First-principles data

## Rb2Li3MnS4 in Ibam
DFT-r2SCAN results
largest site-resolved magnetic moment: 3.44 μ_B
magnetisation μ_0M: 0.00 T
absolute value of the spin polarization at E_F: 0.0 %
energy advantage of parallel spin alignment over the best alternative arrangement: -163.4 meV per magnetic atom

## Na₅InO₄ in P-42m
DFT-r2SCAN results
density: 3.33 g/cm3
E_coh: 3.28 eV per atom

## Zr3Nb5N2 in P4/nmm
DFT-r2SCAN results
formation enthalpy: -0.8 eV per atom

## K₄OCl₂ in I4/mmm
DFT-HSE06 results
calculated bandgap energy: 2.2 eV

## Hg₂TiI₆ in P-1
vdW-DF3-opt2 results
average volume per atom: 35 Å^3/atom

## CaCrF₅ in C2/c
DFT-r2SCAN results
density: 3.15 g/cm3
E_hull (compound itself excluded from the hull): 7 meV/atom
E_coh: 5.01 eV per atom

## Y₂SnSe₅ in C2/m
r2SCAN+rVV10 results
calculated bandgap energy: 0.0 eV

## BiCuF₆ in R-3, double counting: following, kelvin: 600
PBEsol+DMFT at 600 K results
smaller of the magnetic-ion shares of the valence and conduction band edge states in DMFT, taken as 0 when no gap exists or a wide band sets it: 18 %

## KCaSb in Pnma
r2SCANh results
calculated E_g (direct): 2.61 eV
density: 3.08 g/cm3
E_hull (compound itself excluded from the hull): -70 meV/atom

## Al₂V₃Mo₇O₁₈ in P1
r2SCAN+U results
density: 5.91 g/cm3
E_hull (compound itself excluded from the hull): 28 meV/atom

## KMg4Bi3 in Cmcm
DFT-PBE results
average volume per atom: 33 Å^3/atom

## CsAlS₂ in P-43m
DFT-HSE06 results
calculated bandgap energy: 4.3 eV

## PrCd3As3 in P63/mmc
DFT-r2SCAN results
remark: 4f moments left out
net magnetic moment μ: 0.0 μB/atom

## Ce₂CrReN₆ in I4mm
DFT-r2SCAN results
average volume per atom: 12 Å^3/atom

## NaRe2O6 in Fm-3m
DFT-r2SCAN results
average volume per atom: 12 Å^3/atom

## AgHgI in F-43m
HSE06+D3 results
average volume per atom: 29 Å^3/atom

## Fe₂Cr₃O₁₂ in Pbcn, element: Li
r2SCAN+U results
calculated electronic band gap with the voids filled by Li atoms: 0.46 eV

## LiMnGeF₇ in Pnn2
r2SCAN+rVV10 results
density: 4.00 g/cm3
E_hull (compound itself excluded from the hull): 36 meV/atom
E_coh: 4.42 eV per atom

## KIrBr₂F₄ in C2/c
DFT-r2SCAN results
formation enthalpy: -1.6 eV per atom

## Ca₂HgGe in Fm-3m
DFT-HSE06 results
calculated E_g (direct): 0.05 eV

## FeRuRhGe in F-43m
DFT-r2SCAN results
net magnetic moment μ: 1.2 μB/atom

## thallous chloride in Pm-3m
a fit to the RPA's screening (on r2SCAN's bands) results
inverse range of the dielectric screening: 1.23 Å⁻¹

## Cs₂Tl₃I₇ in Amm2
r2SCAN+rVV10 results
net magnetic moment μ: 0.0 μB/atom

## Hf₂VO₅ in Cmcm
DFT-PBE results
density: 7.46 g/cm3
E_hull (compound itself excluded from the hull): 171 meV/atom
E_coh: 7.15 eV per atom